We ran vdW-DF-cx on Nb3SnTe6 (P6322) (remark: doubtful: it includes the strain energy of another functional's geometry) and found that its E_form is -0.37 eV/atom.